First-principles data

With HSE06 on r2SCAN geometries, we obtain for an O atom (bonded to 2 In and 1 Ga; 3.76 Å from the defect) at an O vacancy holding one H (charge -1; as H on metal; the missing O was bonded to 2 In and 1 Zn; nearest metals In at 1.6 Å, In at 1.8 Å, Zn at 2.2 Å, Zn at 2.6 Å and In at 3.4 Å) in amorphous InGaZnO4 of low density (5.24 g/cm³) (remark: such values missed their lab check; a learned potential made the glass; metals trap two of the electrons, and in HSE06 such forms are almost never as stable as charge +1) a quadrupole coupling C_Q of ¹⁷O of 6.78 MHz.